(101)-oriented MgSc₅Ni₄ surface in P4/mmm, slab thickness = 12.4 Å by HSE06 → density of states within about 0.2 eV of the Fermi level 0.575 states/eV per atom